[DFT (PBE)] PtS4Se4SnV2, isolated sheet (remark: doubtful: the cell and its end members may not have kept one structure): enthalpy of mixing from the two-dimensional end members VSnS2Se2 and VPtS2Se2 of the same structure type = 5.518 meV atom⁻¹